DFT results

At the r2SCAN meta-GGA level, H diffusion along the coincidence interface of Ru(0001) with Al-terminated α-Al2O3(0001) (3:1 lattice match, 30° rotation, strains of -1.6% and -1.6% in Al₂O₃) (remark: this method missed its lab check; an idealized interface; some host atoms leave their sites in the lowest form; the cell's two interfaces act on each other across the thin layer) shows an energy of the interstitial H above the most stable state of H there of 0.00 eV.
At the ωB97X-D3(BJ) level, the gas-phase abstraction Ni(tmeda)Cl2 + NH2 → Ni(CH3N(CH2)CH2CH2N(CH3)CH3)Cl2 + NH3 (tmeda: tetramethylethylenediamine) (remark: spin-contaminated) shows a reaction entropy at 298 K and 1 bar of -1.8 J/(mol K) and a zero-point contribution to the reaction enthalpy of 7.0 kJ/mol.
According to rev-vdW-DF2, the band of the Mo-O stretch of O bonded to Mo (one mode per cell) at the reacting site before the step MoO2Cl* → MoO2* + Cl* (earlier: MoO2Cl2 dissociates at its bond to Cl) on clean (101) surface of anatase TiO₂ (supercell cross-section 1.2 nm²) (remark: such values missed their lab check in r2SCAN+rVV10) has a harmonic wavenumber of 1005 cm-1.
According to DFT (PBEsol), the band of the bend of OH bonded to Si (mixed with the motion of the slab's own bonds; the 3rd highest in wavenumber of 3 such; one mode per cell) at the reacting site before the step O-H* + SiMe2(NMe2)2 → O-SiMe(NMe2)2* + CH4 on amorphous SiO₂ with 4.1 OH/nm² (supercell cross-section 1.5 nm²) (remark: not checked against measurements; one small patch, and a learned potential made the glass; less sure, as it couples to atoms that were held; rough, from few k-points) has an infrared intensity (per cell, summed over both in-plane directions) of 360 km/mol.
According to rev-vdW-DF2, I loss from cyclic CH(SiI₂)CHCHCHCH* to cyclic CH(SiI)CHCHCHCH* and adsorbed I on Si-terminated Mo₅Si₃(110) (remark: not checked against measurements; a bond is so stretched that an adsorbate may be little more than its pieces) has a reaction energy (each species adsorbed separately) of -0.81 eV.
At the HSE06 on r²SCAN geometries level, V on Al's site at the threading edge (a-type) dislocation in AlN (space group P63mc) (Burgers vector 1/3⟨11-20⟩, line along [0001], glide plane (1-100), core structure: 4 ring, one defect per 10.0 Å of line) (remark: the same calculation in r2SCAN missed its lab check in Si; the clean core has a lower form, which was corrected for) shows a binding energy to the dislocation (positive if they attract, charge 0) of 1.41 eV, a binding energy to the dislocation (positive if they attract, charge +2) of 1.22 eV, a binding energy to the dislocation (positive if they attract, charge +1) of 1.01 eV and a binding energy to the dislocation (positive if they attract, charge -1) of 2.69 eV.
According to HSE06 hybrid DFT, a Pt atom occupying a Mg lattice site in rock salt magnesium oxide (charge -1, spin 1/2, about D4h symmetry, nucleus: Pt with 6 O at 2.24 to 2.45 Å, part of the defect and with the most spin) (remark: transition-metal guests' couplings missed their lab check; much of the isotropic part may be the PAW potential's error; the orbital term is left out, and may be large) has an isotropic ¹⁹⁵Pt hyperfine coupling a of -2606 MHz.
At the r²SCAN+rVV10 level, the reaction Mg(C5H5)2(g) → MgC5H5* + C5H5* (dissociative adsorption; MgC5H5 goes to the Ga atom and C5H5 to the N atom) at two top atoms that face each other across a trough (bare Ga and bare N) on bare GaN(112̄0) surface (periodic surface cell, 1.14 nm²) shows a zero-point correction to the adsorption energy before reaction of -0.01 eV.
According to HSE06 hybrid DFT, the C–Sn complex (C(O)–Sn(Hf)) in baddeleyite-type hafnium oxide (on O bonded to 3 Hf at 2.08 Å on average, magnetization 1 μB per cell at charge +3 and 0 μB per cell at charge +2) (remark: it has rearranged away from the named sites; one charge is never the lowest (negative U)) has a transition level above valence band (+3/+2) of 2.15 eV and a transition level below conduction band (+3/+2) of 3.57 eV.
At the LC-ωPBE-D3(BJ)/SMD//B3LYP-D4 level, the aqueous cleavage of the Si-O bond of Si(OH)3-OH by water (helped by F⁻) (3 further explicit waters, etchant at 1 mol/L, associative path) (remark: this method missed its lab check; the change with temperature is unreliable) shows a log10 of the Eyring rate per bond in s⁻¹ (80 °C, 1 mol/L of etchant) of -1.1.
According to RPBE//rev-vdW-DF2, HCHO* dissociation to CH₂* and O* on the Ir(111) surface at a Cp precoverage of 1.9 nm⁻² (cell cross-section 1.61 nm^2) (remark: the layer has a lower arrangement that the search missed; any barrier to entering the layer is left out) has an energy of the transition state relative to the gas-phase reactant of 0.87 eV.
At the transition-state theory with Eckart tunneling on PBE0-D3(BJ)//ωB97X-D3(BJ) level, the gas-phase ligand exchange Ir(acac)(CO)2 + TiCl4 → IrCl(CO)2 + Ti(acac)Cl3 (acac: acetylacetonate) (remark: not checked against measurements) shows a log10 of the rate constant in cm³ molecule⁻¹ s⁻¹ (100 °C, high-pressure limit) of -18.7, a log10 of the rate constant in cm³ molecule⁻¹ s⁻¹ (200 °C, high-pressure limit) of -18.0, a log10 of the rate constant in cm³ molecule⁻¹ s⁻¹ (300 °C, high-pressure limit) of -17.5 and a log10 of the rate constant in cm³ molecule⁻¹ s⁻¹ (400 °C, high-pressure limit) of -17.2.